{"formula": "cubic BAs", "sg": "F-43m", "case": "interstitial Ta, in the growth that favours it most, with chemical potentials relative to the elements of -1.83 eV for Ta", "xc": "r²SCAN with HSE06 band edges", "remark": "a lower state may be missing; not checked against measurements", "defect formation energy of the +2 charge state for E_F at the valence band edge [eV]": 6.86, "defect formation energy of the +1 charge state for E_F at the valence band edge [eV]": 6.96, "defect formation energy of the 0 charge state for E_F at the valence band edge [eV]": 7.97, "defect formation energy of the -1 charge state for E_F at the valence band edge [eV]": 9.50, "formation energy (E_F = E_g/2) [eV]": 7.88}
{"formula": "w-GaN:Sc with Sc at 8.33% of cation sites", "case": "(0001)-oriented film at +3% biaxial strain, single Ga44Sc4N48 special quasirandom structure, lowest unconstrained polarization-switching path found for 48 formula units", "xc": "r²SCAN+rVV10", "remark": "not checked against measurements", "barrier height for polarization switching [meV per formula unit]": 95.1}
{"formula": "amorphous indium gallium zinc oxide with an atomic ratio of In:Ga:Zn = 4:2:3", "case": "O atom (of those within 4 Å) whose 1s level changes most at an O vacancy (charge 0)", "xc": "LAK on r²SCAN geometries", "remark": "such values missed their lab check; a learned potential made the glass; some sites may ionize in a larger cell; some sites include a lasting rearrangement of the glass", "average magnitude of C_Q = e²qQ/h for ¹⁷O across 19 sites [MHz]": 3.24, "¹⁷O C_Q magnitude (min of 19 sites) [MHz]": 1.54, "largest absolute ¹⁷O quadrupole coupling constant C_Q among 19 sites [MHz]": 4.76, "spread (1 s.d.) in the absolute value of the nuclear quadrupole coupling constant C_Q of ¹⁷O among 19 sites [MHz]": 1.00, "unsigned ¹⁷O QCC (C_Q), avg. of the 3 O(3 In, 1 Zn) sites [MHz]": 2.42, "size of the quadrupole coupling C_Q of ¹⁷O (mean over the 3 sites where it's bonded to 1 In, 1 Ga and 1 Zn) [MHz]": 4.24}
{"formula": "CsCl-type RuAl(110)/7.9 N atoms per nm²/CsCl-type RuAl(110) junction", "case": "lower layer first, close-packed rows parallel", "xc": "DFT (r2SCAN)", "remark": "an idealized interface; a lower structure may exist", "mean net atomic charge of interlayer N (Bader analysis) [e]": -1.77, "nearest-neighbor N-Al distance (shortest) [Å]": 1.82, "nearest-neighbor N-Ru distance (shortest) [Å]": 2.05}